First-principles data

Ba2SrCaTi4O12 (space group I4/mmm) by BLYP (remark: doubtful: the cell and its end members may not have kept one structure) → energy relative to the composition-weighted average of BaSrTi2O6 and BaCaTi2O6 in their P4/mmm forms 1.071 meV/atom